First-principles data

diamond cubic silicon, substitutional bismuth neighboring an interstitial hydrogen atom, C3v-symmetric defect, net charge 0
functional: r2SCAN meta-GGA
d(H–Si) at the defect (64-atom host supercell, 1 k-point): 1.537 Å
net spin magnetic moment: 0 μB